Relaxed structures from a DFT study of Ni at the Σ7 (321)[-111] symmetric tilt grain boundary in fcc Cu

They can include metastable forms and reference structures, such as a clean host or a free molecule. Learned potentials proposed many of the starting structures, and made any amorphous part.

A periodic cell (Cu199Ni), relaxed in r2SCAN with the first 32 atoms held:
200
Lattice="8.2576 -3.8621 0 8.2576 7.7243 0 0 0 24.3917" pbc="T T T"
Cu 5.228 -0.902 0.662
Cu 3.164 2.96 0.662
Cu 9.357 2.96 0.662
Cu 7.293 6.822 0.662
Cu 3.298 0.558 1.048
Cu 9.491 0.558 1.048
Cu 7.427 4.42 1.048
Cu 13.62 4.42 1.048
Cu 9.492 -2.159 1.667
Cu 7.427 1.703 1.667
Cu 13.621 1.704 1.667
Cu 11.556 5.566 1.667
Cu 7.43 -0.774 1.836
Cu 5.365 3.088 1.836
Cu 11.559 3.088 1.836
Cu 9.494 6.95 1.836
Cu 4.968 -0.919 22.712
Cu 11.162 -0.919 22.712
Cu 9.097 2.943 22.712
Cu 15.29 2.943 22.712
Cu 6.919 -2.384 23.582
Cu 4.854 1.478 23.582
Cu 11.048 1.478 23.582
Cu 8.983 5.34 23.582
Cu 0.879 0.191 23.867
Cu 7.073 0.191 23.867
Cu 5.008 4.053 23.867
Cu 11.202 4.053 23.867
Cu 2.865 -1.233 23.986
Cu 9.059 -1.233 23.986
Cu 6.994 2.629 23.986
Cu 13.188 2.629 23.986
Cu 7.43 -3.18 2.501
Cu 5.366 0.682 2.501
Cu 11.559 0.682 2.5
Cu 9.495 4.544 2.501
Cu 5.385 -1.781 3.008
Cu 3.32 2.081 3.008
Cu 9.513 2.081 3.008
Cu 7.449 5.943 3.008
Cu 3.285 -0.414 3.417
Cu 9.478 -0.414 3.417
Cu 7.415 3.448 3.417
Cu 13.607 3.449 3.416
Cu 1.234 0.918 3.95
Cu 5.364 4.78 3.95
Cu 7.428 0.918 3.95
Cu 11.557 4.78 3.95
Cu 7.436 -1.532 4.381
Cu 5.372 2.33 4.381
Cu 11.565 2.33 4.381
Cu 9.501 6.192 4.381
Cu 5.355 -0.144 4.891
Cu 11.549 -0.143 4.89
Cu 9.484 3.719 4.892
Cu 15.677 3.719 4.891
Cu 3.297 1.229 5.371
Cu 9.49 1.23 5.371
Cu 7.426 5.092 5.371
Cu 13.619 5.092 5.371
Cu 3.292 -1.256 5.817
Cu 9.485 -1.256 5.816
Cu 7.421 2.606 5.817
Cu 13.614 2.607 5.816
Cu 1.231 0.11 6.318
Cu 7.424 0.111 6.319
Cu 5.36 3.973 6.318
Cu 11.553 3.973 6.319
Cu 7.416 -2.357 6.804
Cu 5.352 1.505 6.804
Cu 11.545 1.505 6.804
Cu 9.481 5.367 6.806
Cu 5.356 -0.962 7.267
Cu 3.291 2.9 7.266
Cu 9.485 2.901 7.27
Cu 7.42 6.763 7.267
Cu 3.293 0.393 7.759
Cu 9.486 0.394 7.757
Cu 7.422 4.256 7.757
Cu 13.615 4.255 7.759
Cu 9.477 -2.095 8.188
Cu 7.413 1.768 8.19
Cu 13.606 1.769 8.189
Cu 11.541 5.63 8.191
Cu 7.422 -0.723 8.718
Cu 5.357 3.14 8.717
Cu 11.55 3.14 8.719
Cu 9.486 7.002 8.718
Cu 7.394 -3.157 9.254
Cu 5.33 0.706 9.254
Cu 11.523 0.706 9.252
Cu 9.458 4.566 9.26
Cu 5.364 -1.763 9.601
Cu 3.299 2.1 9.599
Cu 9.493 2.099 9.606
Cu 7.428 5.962 9.6
Cu 3.282 -0.497 10.137
Cu 9.477 -0.494 10.133
Cu 7.41 3.367 10.135
Cu 13.601 3.365 10.139
Cu 1.215 0.926 10.52
Cu 7.406 0.923 10.52
Cu 5.34 4.787 10.52
Cu 11.534 4.785 10.523
Cu 7.526 -1.473 11.401
Cu 5.461 2.392 11.401
Cu 11.645 2.388 11.4
Cu 9.587 6.249 11.394
Cu 5.31 -0.183 11.677
Cu 11.498 -0.184 11.675
Cu 9.424 3.666 11.699
Cu 15.63 3.678 11.677
Cu 3.321 1.241 11.789
Cu 9.508 1.238 11.797
Cu 7.444 5.103 11.787
Cu 13.639 5.102 11.791
Cu 9.225 -2.953 12.862
Cu 7.165 0.91 12.862
Cu 5.098 4.757 12.861
Cu 11.285 4.762 12.864
Cu 2.903 -0.557 13.237
Cu 7.053 3.306 13.241
Cu 13.223 3.301 13.238
Cu 9.097 -0.545 13.256
Cu 4.963 -1.702 13.866
Ni 9.088 2.143 13.864
Cu 2.902 2.163 13.864
Cu 7.031 6.02 13.865
Cu 7.023 -3.089 14.035
Cu 4.962 0.774 14.035
Cu 11.147 0.78 14.032
Cu 9.089 4.611 14.051
Cu 7.024 -0.681 14.694
Cu 4.965 3.18 14.694
Cu 11.141 3.172 14.687
Cu 9.091 7.036 14.69
Cu 9.069 -2.081 15.205
Cu 7.02 1.784 15.196
Cu 13.194 1.782 15.201
Cu 11.132 5.643 15.203
Cu 2.91 0.414 15.609
Cu 9.102 0.42 15.611
Cu 7.037 4.277 15.613
Cu 13.226 4.273 15.609
Cu 4.959 -0.917 16.144
Cu 11.153 -0.915 16.144
Cu 9.086 2.942 16.137
Cu 15.28 2.945 16.144
Cu 7.013 -2.329 16.573
Cu 4.956 1.534 16.569
Cu 11.142 1.534 16.574
Cu 9.077 5.394 16.576
Cu 0.837 0.143 17.083
Cu 7.03 0.144 17.083
Cu 4.965 4.008 17.084
Cu 11.157 4.005 17.082
Cu 2.894 -1.228 17.564
Cu 9.087 -1.227 17.563
Cu 7.023 2.635 17.563
Cu 13.215 2.635 17.564
Cu 2.9 1.257 18.006
Cu 9.091 1.258 18.009
Cu 7.026 5.12 18.01
Cu 13.219 5.118 18.008
Cu 4.958 -0.108 18.51
Cu 11.152 -0.108 18.51
Cu 9.087 3.753 18.509
Cu 15.28 3.754 18.51
Cu 7.029 -1.502 18.996
Cu 4.966 2.36 18.996
Cu 11.159 2.36 18.997
Cu 9.094 6.222 18.997
Cu 9.09 -2.898 19.459
Cu 7.026 0.965 19.458
Cu 13.219 0.965 19.46
Cu 11.154 4.826 19.459
Cu 2.894 -0.39 19.949
Cu 9.087 -0.39 19.95
Cu 7.023 3.472 19.95
Cu 13.216 3.472 19.95
Cu 4.967 -1.765 20.381
Cu 2.902 2.098 20.38
Cu 9.096 2.098 20.381
Cu 7.031 5.96 20.382
Cu 7.021 -3.135 20.909
Cu 4.957 0.726 20.909
Cu 11.15 0.726 20.909
Cu 9.085 4.588 20.909
Cu 7.047 -0.7 21.445
Cu 4.983 3.161 21.445
Cu 11.176 3.161 21.445
Cu 9.111 7.024 21.445
Cu 9.077 -2.094 21.793
Cu 7.013 1.768 21.793
Cu 13.206 1.768 21.794
Cu 11.141 5.63 21.793
Cu 2.9 0.5 22.327
Cu 9.093 0.5 22.328
Cu 7.029 4.362 22.327
Cu 13.222 4.362 22.327

A periodic cell (Cu199Ni), relaxed in r2SCAN with the first 32 atoms held:
200
Lattice="8.2576 -3.8621 0 8.2576 7.7243 0 0 0 24.3917" pbc="T T T"
Cu 5.228 -0.902 0.662
Cu 3.164 2.96 0.662
Cu 9.357 2.96 0.662
Cu 7.293 6.822 0.662
Cu 3.298 0.558 1.048
Cu 9.491 0.558 1.048
Cu 7.427 4.42 1.048
Cu 13.62 4.42 1.048
Cu 9.492 -2.159 1.667
Cu 7.427 1.703 1.667
Cu 13.621 1.704 1.667
Cu 11.556 5.566 1.667
Cu 7.43 -0.774 1.836
Cu 5.365 3.088 1.836
Cu 11.559 3.088 1.836
Cu 9.494 6.95 1.836
Cu 4.968 -0.919 22.712
Cu 11.162 -0.919 22.712
Cu 9.097 2.943 22.712
Cu 15.29 2.943 22.712
Cu 6.919 -2.384 23.582
Cu 4.854 1.478 23.582
Cu 11.048 1.478 23.582
Cu 8.983 5.34 23.582
Cu 0.879 0.191 23.867
Cu 7.073 0.191 23.867
Cu 5.008 4.053 23.867
Cu 11.202 4.053 23.867
Cu 2.865 -1.233 23.986
Cu 9.059 -1.233 23.986
Cu 6.994 2.629 23.986
Cu 13.188 2.629 23.986
Cu 7.43 -3.18 2.501
Cu 5.366 0.682 2.501
Cu 11.559 0.682 2.5
Cu 9.495 4.545 2.501
Cu 5.384 -1.781 3.008
Cu 3.319 2.081 3.008
Cu 9.513 2.082 3.007
Cu 7.449 5.944 3.009
Cu 3.284 -0.414 3.417
Cu 9.478 -0.414 3.415
Cu 7.413 3.448 3.417
Cu 13.607 3.449 3.416
Cu 1.233 0.918 3.95
Cu 7.427 0.918 3.95
Cu 5.363 4.782 3.95
Cu 11.556 4.781 3.95
Cu 7.436 -1.532 4.382
Cu 5.371 2.331 4.38
Cu 11.564 2.331 4.381
Cu 9.5 6.193 4.382
Cu 5.354 -0.143 4.891
Cu 11.547 -0.143 4.89
Cu 9.482 3.719 4.892
Cu 15.675 3.72 4.892
Cu 3.296 1.23 5.371
Cu 9.489 1.23 5.369
Cu 7.425 5.092 5.371
Cu 13.618 5.091 5.371
Cu 3.291 -1.255 5.817
Cu 9.484 -1.255 5.816
Cu 7.42 2.606 5.818
Cu 13.612 2.607 5.817
Cu 1.229 0.112 6.319
Cu 7.422 0.111 6.32
Cu 5.358 3.973 6.317
Cu 11.551 3.973 6.319
Cu 7.414 -2.354 6.809
Cu 5.35 1.506 6.803
Cu 11.542 1.506 6.803
Cu 9.479 5.368 6.806
Cu 5.355 -0.962 7.266
Cu 3.289 2.902 7.266
Cu 9.482 2.9 7.267
Cu 7.419 6.763 7.266
Cu 3.294 0.395 7.758
Cu 9.482 0.395 7.754
Cu 7.419 4.255 7.758
Cu 13.612 4.254 7.76
Cu 9.476 -2.091 8.189
Cu 7.41 1.768 8.193
Cu 13.603 1.768 8.189
Cu 11.54 5.632 8.189
Cu 7.419 -0.713 8.729
Cu 5.356 3.14 8.715
Cu 11.544 3.138 8.721
Cu 9.486 7.004 8.719
Cu 7.394 -3.156 9.251
Cu 5.342 0.706 9.251
Cu 11.521 0.707 9.251
Cu 9.458 4.567 9.253
Cu 5.363 -1.764 9.596
Cu 3.3 2.1 9.6
Cu 9.48 2.092 9.6
Cu 7.427 5.961 9.598
Cu 3.287 -0.494 10.135
Cu 9.47 -0.485 10.128
Cu 7.413 3.357 10.137
Cu 13.603 3.365 10.14
Cu 1.218 0.93 10.519
Ni 7.416 0.93 10.511
Cu 5.343 4.782 10.518
Cu 11.538 4.786 10.519
Cu 7.526 -1.455 11.374
Cu 5.471 2.375 11.368
Cu 11.648 2.384 11.4
Cu 9.588 6.253 11.391
Cu 5.324 -0.175 11.656
Cu 11.497 -0.186 11.673
Cu 9.436 3.678 11.673
Cu 15.63 3.682 11.672
Cu 3.328 1.24 11.79
Cu 9.495 1.238 11.785
Cu 7.447 5.102 11.786
Cu 13.648 5.111 11.788
Cu 7.165 0.901 12.842
Cu 0.965 0.903 12.859
Cu 13.349 0.903 12.859
Cu 11.289 4.765 12.858
Cu 2.902 -0.557 13.237
Cu 9.095 -0.558 13.239
Cu 7.026 3.299 13.229
Cu 13.227 3.309 13.234
Cu 4.961 -1.699 13.864
Cu 2.898 2.162 13.864
Cu 9.09 2.161 13.862
Cu 7.026 6.022 13.862
Cu 7.023 -3.088 14.036
Cu 4.962 0.778 14.025
Cu 11.151 0.776 14.032
Cu 9.086 4.637 14.03
Cu 7.024 -0.678 14.692
Cu 4.96 3.183 14.696
Cu 11.152 3.18 14.691
Cu 9.089 7.042 14.694
Cu 9.068 -2.078 15.202
Cu 7.003 1.781 15.197
Cu 13.196 1.785 15.202
Cu 11.13 5.645 15.202
Cu 2.91 0.415 15.608
Cu 9.102 0.415 15.611
Cu 7.038 4.275 15.605
Cu 13.229 4.277 15.608
Cu 4.959 -0.915 16.143
Cu 11.152 -0.915 16.145
Cu 9.088 2.945 16.142
Cu 15.281 2.946 16.143
Cu 7.013 -2.327 16.573
Cu 4.95 1.535 16.572
Cu 11.143 1.535 16.574
Cu 9.077 5.396 16.574
Cu 0.837 0.146 17.083
Cu 7.03 0.146 17.084
Cu 4.966 4.009 17.084
Cu 11.159 4.007 17.084
Cu 2.894 -1.226 17.564
Cu 9.086 -1.226 17.565
Cu 7.022 2.636 17.562
Cu 13.216 2.636 17.564
Cu 2.898 1.259 18.008
Cu 9.091 1.258 18.009
Cu 7.026 5.12 18.007
Cu 13.22 5.12 18.008
Cu 4.958 -0.107 18.509
Cu 11.151 -0.107 18.511
Cu 9.087 3.754 18.51
Cu 15.28 3.755 18.51
Cu 7.03 -1.501 18.996
Cu 4.966 2.361 18.995
Cu 11.159 2.361 18.997
Cu 9.094 6.223 18.995
Cu 9.09 -2.897 19.459
Cu 7.026 0.966 19.459
Cu 13.218 0.966 19.46
Cu 11.154 4.828 19.459
Cu 2.894 -0.389 19.949
Cu 7.023 3.473 19.95
Cu 9.088 -0.389 19.95
Cu 13.216 3.473 19.951
Cu 4.967 -1.764 20.381
Cu 2.903 2.098 20.381
Cu 9.096 2.098 20.382
Cu 7.031 5.96 20.381
Cu 7.021 -3.135 20.909
Cu 4.957 0.727 20.908
Cu 11.15 0.727 20.91
Cu 9.086 4.589 20.908
Cu 7.047 -0.7 21.445
Cu 4.983 3.162 21.445
Cu 11.176 3.162 21.445
Cu 9.111 7.024 21.445
Cu 9.077 -2.094 21.794
Cu 7.013 1.768 21.793
Cu 13.206 1.769 21.794
Cu 11.142 5.631 21.793
Cu 2.9 0.5 22.327
Cu 9.093 0.5 22.328
Cu 7.029 4.362 22.327
Cu 13.222 4.363 22.328

A periodic cell (Cu199Ni), relaxed in r2SCAN with the first 32 atoms held:
200
Lattice="8.2576 -3.8621 0 8.2576 7.7243 0 0 0 24.3917" pbc="T T T"
Cu 5.228 -0.902 0.662
Cu 3.164 2.96 0.662
Cu 9.357 2.96 0.662
Cu 7.293 6.822 0.662
Cu 3.298 0.558 1.048
Cu 9.491 0.558 1.048
Cu 7.427 4.42 1.048
Cu 13.62 4.42 1.048
Cu 9.492 -2.159 1.667
Cu 7.427 1.703 1.667
Cu 13.621 1.704 1.667
Cu 11.556 5.566 1.667
Cu 7.43 -0.774 1.836
Cu 5.365 3.088 1.836
Cu 11.559 3.088 1.836
Cu 9.494 6.95 1.836
Cu 4.968 -0.919 22.712
Cu 11.162 -0.919 22.712
Cu 9.097 2.943 22.712
Cu 15.29 2.943 22.712
Cu 6.919 -2.384 23.582
Cu 4.854 1.478 23.582
Cu 11.048 1.478 23.582
Cu 8.983 5.34 23.582
Cu 0.879 0.191 23.867
Cu 7.073 0.191 23.867
Cu 5.008 4.053 23.867
Cu 11.202 4.053 23.867
Cu 2.865 -1.233 23.986
Cu 9.059 -1.233 23.986
Cu 6.994 2.629 23.986
Cu 13.188 2.629 23.986
Cu 7.43 -3.18 2.501
Cu 5.365 0.682 2.501
Cu 11.559 0.682 2.5
Cu 9.495 4.544 2.501
Cu 5.384 -1.782 3.008
Cu 3.319 2.081 3.008
Cu 9.513 2.081 3.008
Cu 7.449 5.943 3.009
Cu 3.284 -0.415 3.417
Cu 9.478 -0.415 3.417
Cu 7.413 3.448 3.417
Cu 13.607 3.448 3.417
Cu 1.234 0.917 3.95
Cu 7.427 0.917 3.949
Cu 5.363 4.78 3.95
Cu 11.556 4.78 3.95
Cu 7.435 -1.533 4.381
Cu 5.371 2.33 4.382
Cu 11.564 2.329 4.382
Cu 9.5 6.192 4.383
Cu 5.354 -0.144 4.891
Cu 11.547 -0.144 4.891
Cu 9.483 3.718 4.892
Cu 15.676 3.718 4.893
Cu 3.296 1.228 5.371
Cu 9.489 1.228 5.371
Cu 7.424 5.09 5.373
Cu 13.618 5.09 5.372
Cu 3.291 -1.257 5.817
Cu 9.484 -1.258 5.816
Cu 7.419 2.605 5.816
Cu 13.613 2.606 5.817
Cu 1.229 0.11 6.321
Cu 7.422 0.109 6.317
Cu 5.359 3.972 6.319
Cu 11.551 3.972 6.32
Cu 7.414 -2.359 6.806
Cu 5.35 1.504 6.804
Cu 11.544 1.503 6.804
Cu 9.478 5.365 6.806
Cu 5.353 -0.963 7.267
Cu 3.289 2.899 7.265
Cu 9.482 2.898 7.267
Cu 7.418 6.761 7.27
Cu 3.29 0.392 7.76
Cu 9.484 0.391 7.757
Cu 7.419 4.252 7.761
Cu 13.613 4.254 7.761
Cu 9.474 -2.095 8.191
Cu 7.41 1.764 8.19
Cu 13.604 1.767 8.191
Cu 11.538 5.628 8.191
Cu 7.418 -0.723 8.718
Cu 5.354 3.137 8.718
Cu 11.547 3.137 8.719
Cu 9.484 7 8.721
Cu 7.393 -3.156 9.258
Cu 5.325 0.706 9.253
Cu 11.519 0.704 9.253
Cu 9.456 4.564 9.254
Cu 5.361 -1.762 9.6
Cu 3.295 2.1 9.6
Cu 9.488 2.095 9.6
Cu 7.427 5.958 9.603
Cu 3.283 -0.5 10.141
Cu 9.469 -0.497 10.137
Cu 7.408 3.36 10.141
Cu 13.603 3.364 10.139
Cu 1.213 0.924 10.522
Cu 7.397 0.92 10.527
Cu 5.34 4.78 10.52
Cu 11.534 4.782 10.521
Cu 7.525 -1.462 11.425
Cu 5.469 2.381 11.427
Cu 11.646 2.382 11.395
Cu 9.585 6.25 11.398
Cu 5.323 -0.174 11.681
Cu 11.494 -0.184 11.674
Cu 9.436 3.678 11.676
Cu 15.627 3.679 11.677
Cu 3.322 1.239 11.787
Cu 9.492 1.24 11.789
Cu 7.444 5.098 11.792
Cu 13.638 5.107 11.787
Cu 0.968 0.906 12.862
Ni 7.182 0.907 12.862
Cu 5.097 4.761 12.862
Cu 11.289 4.765 12.862
Cu 2.905 -0.555 13.239
Cu 9.096 -0.548 13.248
Cu 7.035 3.289 13.233
Cu 13.226 3.304 13.234
Cu 4.965 -1.698 13.863
Cu 2.903 2.161 13.863
Cu 9.092 2.157 13.866
Cu 7.028 6.022 13.866
Cu 7.024 -3.088 14.037
Cu 4.979 0.781 14.017
Cu 11.154 0.775 14.035
Cu 9.088 4.636 14.034
Cu 7.027 -0.673 14.674
Cu 4.963 3.181 14.695
Cu 11.153 3.181 14.696
Cu 9.09 7.045 14.695
Cu 9.07 -2.077 15.203
Cu 7.005 1.782 15.194
Cu 13.197 1.783 15.202
Cu 11.135 5.647 15.202
Cu 2.915 0.417 15.607
Cu 9.101 0.416 15.612
Cu 7.038 4.277 15.61
Cu 13.232 4.278 15.607
Cu 4.963 -0.914 16.141
Cu 11.153 -0.913 16.143
Cu 9.088 2.946 16.145
Cu 15.281 2.948 16.145
Cu 7.015 -2.322 16.568
Cu 4.951 1.536 16.572
Cu 11.142 1.536 16.576
Cu 9.079 5.397 16.573
Cu 0.839 0.148 17.083
Cu 7.031 0.147 17.079
Cu 4.966 4.008 17.084
Cu 11.159 4.009 17.084
Cu 2.895 -1.225 17.563
Cu 9.088 -1.225 17.565
Cu 7.023 2.635 17.562
Cu 13.216 2.637 17.563
Cu 2.9 1.26 18.008
Cu 9.092 1.258 18.011
Cu 7.028 5.121 18.009
Cu 13.221 5.121 18.007
Cu 4.96 -0.106 18.509
Cu 11.153 -0.106 18.512
Cu 9.088 3.755 18.511
Cu 15.281 3.757 18.509
Cu 7.031 -1.5 18.995
Cu 4.966 2.361 18.997
Cu 11.159 2.362 18.997
Cu 9.095 6.224 18.995
Cu 9.091 -2.896 19.459
Cu 7.026 0.966 19.458
Cu 13.22 0.967 19.459
Cu 11.155 4.829 19.459
Cu 2.895 -0.388 19.949
Cu 7.023 3.473 19.95
Cu 13.217 3.474 19.949
Cu 9.088 -0.389 19.951
Cu 4.968 -1.763 20.38
Cu 2.903 2.098 20.381
Cu 9.096 2.099 20.382
Cu 7.032 5.961 20.381
Cu 7.022 -3.135 20.909
Cu 4.957 0.727 20.909
Cu 11.15 0.728 20.91
Cu 9.086 4.59 20.909
Cu 7.047 -0.7 21.445
Cu 4.983 3.162 21.445
Cu 11.176 3.163 21.445
Cu 9.112 7.024 21.445
Cu 9.078 -2.093 21.793
Cu 7.013 1.769 21.793
Cu 13.206 1.769 21.793
Cu 11.142 5.631 21.793
Cu 2.9 0.5 22.327
Cu 9.094 0.5 22.328
Cu 7.029 4.362 22.327
Cu 13.222 4.363 22.327

A periodic cell (Cu199Ni), relaxed in r2SCAN with the first 32 atoms held:
200
Lattice="8.2576 -3.8621 0 8.2576 7.7243 0 0 0 24.3917" pbc="T T T"
Cu 5.228 -0.902 0.662
Cu 3.164 2.96 0.662
Cu 9.357 2.96 0.662
Cu 7.293 6.822 0.662
Cu 3.298 0.558 1.048
Cu 9.491 0.558 1.048
Cu 7.427 4.42 1.048
Cu 13.62 4.42 1.048
Cu 9.492 -2.159 1.667
Cu 7.427 1.703 1.667
Cu 13.621 1.704 1.667
Cu 11.556 5.566 1.667
Cu 7.43 -0.774 1.836
Cu 5.365 3.088 1.836
Cu 11.559 3.088 1.836
Cu 9.494 6.95 1.836
Cu 4.968 -0.919 22.712
Cu 11.162 -0.919 22.712
Cu 9.097 2.943 22.712
Cu 15.29 2.943 22.712
Cu 6.919 -2.384 23.582
Cu 4.854 1.478 23.582
Cu 11.048 1.478 23.582
Cu 8.983 5.34 23.582
Cu 0.879 0.191 23.867
Cu 7.073 0.191 23.867
Cu 5.008 4.053 23.867
Cu 11.202 4.053 23.867
Cu 2.865 -1.233 23.986
Cu 9.059 -1.233 23.986
Cu 6.994 2.629 23.986
Cu 13.188 2.629 23.986
Cu 7.429 -3.18 2.5
Cu 5.365 0.682 2.5
Cu 11.559 0.682 2.501
Cu 9.494 4.544 2.501
Cu 5.384 -1.782 3.008
Cu 3.319 2.081 3.008
Cu 9.512 2.081 3.009
Cu 7.448 5.943 3.008
Cu 3.284 -0.414 3.417
Cu 9.477 -0.414 3.417
Cu 7.413 3.448 3.417
Cu 13.606 3.448 3.417
Cu 1.232 0.918 3.949
Cu 11.555 4.78 3.95
Cu 7.426 0.918 3.95
Cu 5.362 4.781 3.95
Cu 7.434 -1.532 4.381
Cu 5.37 2.33 4.381
Cu 11.563 2.33 4.382
Cu 9.499 6.192 4.381
Cu 5.352 -0.144 4.891
Cu 11.546 -0.144 4.891
Cu 9.482 3.719 4.892
Cu 15.674 3.719 4.891
Cu 3.294 1.229 5.37
Cu 9.488 1.229 5.372
Cu 7.423 5.092 5.371
Cu 13.616 5.091 5.372
Cu 3.289 -1.257 5.817
Cu 9.482 -1.257 5.816
Cu 7.419 2.607 5.817
Cu 13.611 2.606 5.818
Cu 1.227 0.111 6.318
Cu 7.42 0.11 6.318
Cu 5.356 3.973 6.319
Cu 11.55 3.972 6.32
Cu 7.412 -2.358 6.805
Cu 5.347 1.505 6.802
Cu 11.541 1.504 6.806
Cu 9.477 5.368 6.806
Cu 5.351 -0.962 7.266
Cu 3.287 2.899 7.266
Cu 9.481 2.901 7.268
Cu 7.416 6.763 7.268
Cu 3.287 0.392 7.757
Cu 9.481 0.391 7.76
Cu 7.418 4.256 7.759
Cu 13.611 4.254 7.761
Cu 9.471 -2.095 8.191
Cu 7.408 1.768 8.189
Cu 13.603 1.767 8.191
Cu 11.537 5.63 8.191
Cu 7.416 -0.724 8.718
Cu 5.352 3.139 8.717
Cu 11.549 3.137 8.72
Cu 9.481 7.003 8.72
Cu 5.321 0.705 9.249
Cu 7.388 -3.153 9.26
Cu 11.516 0.702 9.255
Cu 9.456 4.569 9.254
Cu 5.36 -1.762 9.6
Cu 3.293 2.1 9.6
Cu 9.489 2.099 9.6
Cu 7.425 5.963 9.602
Cu 3.277 -0.498 10.138
Cu 9.466 -0.503 10.139
Cu 7.408 3.367 10.135
Cu 13.603 3.362 10.144
Cu 1.208 0.922 10.524
Cu 7.395 0.922 10.513
Cu 5.334 4.782 10.521
Cu 11.537 4.783 10.522
Cu 5.453 2.391 11.399
Cu 11.639 2.381 11.393
Cu 9.585 6.249 11.402
Cu 7.544 -1.449 11.478
Cu 5.302 -0.182 11.671
Cu 11.474 -0.186 11.689
Cu 9.432 3.675 11.676
Cu 15.639 3.682 11.681
Cu 3.317 1.242 11.788
Cu 9.488 1.23 11.785
Cu 7.441 5.101 11.79
Cu 13.65 5.104 11.787
Cu 9.224 -2.911 12.863
Cu 7.166 0.886 12.856
Cu 5.091 4.757 12.861
Cu 11.288 4.767 12.861
Cu 2.894 -0.552 13.235
Cu 7.034 3.295 13.235
Cu 13.222 3.301 13.23
Ni 9.118 -0.522 13.281
Cu 4.963 -1.693 13.86
Cu 9.095 2.145 13.865
Cu 2.897 2.168 13.863
Cu 7.025 6.022 13.864
Cu 7.022 -3.086 14.03
Cu 4.961 0.78 14.031
Cu 11.152 0.772 14.045
Cu 9.086 4.632 14.035
Cu 7.042 -0.685 14.683
Cu 4.963 3.18 14.697
Cu 11.153 3.182 14.693
Cu 9.087 7.051 14.68
Cu 9.071 -2.072 15.203
Cu 7.005 1.78 15.201
Cu 13.196 1.785 15.201
Cu 11.132 5.649 15.199
Cu 2.911 0.417 15.607
Cu 9.104 0.413 15.617
Cu 7.037 4.276 15.608
Cu 13.231 4.281 15.604
Cu 4.965 -0.913 16.139
Cu 11.153 -0.916 16.146
Cu 9.087 2.947 16.142
Cu 15.282 2.948 16.142
Cu 7.016 -2.327 16.571
Cu 4.951 1.535 16.574
Cu 11.144 1.537 16.577
Cu 9.078 5.4 16.569
Cu 0.838 0.146 17.08
Cu 7.03 0.145 17.083
Cu 4.965 4.01 17.084
Cu 11.159 4.01 17.082
Cu 2.896 -1.225 17.561
Cu 9.088 -1.227 17.568
Cu 7.023 2.635 17.563
Cu 13.217 2.638 17.563
Cu 2.899 1.258 18.008
Cu 9.091 1.259 18.01
Cu 7.027 5.12 18.006
Cu 13.221 5.121 18.006
Cu 4.959 -0.107 18.51
Cu 11.152 -0.107 18.511
Cu 9.088 3.756 18.508
Cu 15.282 3.756 18.509
Cu 7.03 -1.502 18.997
Cu 4.966 2.361 18.997
Cu 11.16 2.362 18.997
Cu 9.095 6.223 18.994
Cu 9.091 -2.898 19.459
Cu 7.026 0.965 19.46
Cu 13.22 0.966 19.459
Cu 11.156 4.829 19.458
Cu 2.894 -0.39 19.949
Cu 7.024 3.473 19.948
Cu 13.218 3.473 19.949
Cu 9.088 -0.389 19.951
Cu 4.968 -1.764 20.381
Cu 2.903 2.098 20.382
Cu 9.096 2.099 20.381
Cu 7.033 5.961 20.381
Cu 7.022 -3.135 20.908
Cu 4.957 0.727 20.909
Cu 11.15 0.727 20.908
Cu 9.086 4.589 20.908
Cu 7.048 -0.7 21.445
Cu 4.983 3.162 21.445
Cu 11.177 3.162 21.445
Cu 9.112 7.024 21.446
Cu 9.077 -2.094 21.793
Cu 7.013 1.769 21.793
Cu 13.206 1.769 21.793
Cu 11.142 5.631 21.793
Cu 2.901 0.5 22.328
Cu 9.094 0.501 22.328
Cu 7.029 4.362 22.326
Cu 13.223 4.362 22.327
